| compound | symmetry | case | theory | remark | result |
|---|---|---|---|---|---|
| TaMoN2 | P3m1 | neutral molybdenum on the tantalum site (Mo_Ta) (site 2 of 2), 32-atom supercell | GGA-PBEsol | - | DOS within ~0.4 eV of EF 0.321 states/eV per atom |
| ordered Ga0.5Al0.5N(110) surface | P4/mmm | 18.6 Å thin film | DFT-LDA | doubtful: it includes the strain energy of another functional's geometry | γ_surf 1.5 J m⁻² |
| TiNbGe2(010) surface | Cmmm | 9.4 Å thin film | GGA-PBE | - | vacuum work function 3.7 eV |
| Sn4SiGe3O16 | Immm | - | GGA-PBEsol | - | bulk modulus 218 GPa |